Calculated properties

Calculations on Sn incorporated on Ga or In sites at the In$_{0.5}$Ga$_{0.5}$P/GaAs(001) heterojunction interface (impurity sheet density 1.56×10¹⁴ cm⁻²) with r2SCAN yield an energy for Ga-site substitution in the In$_{0.5}$Ga$_{0.5}$P interior with respect to the main interfacial site of 0.09 eV.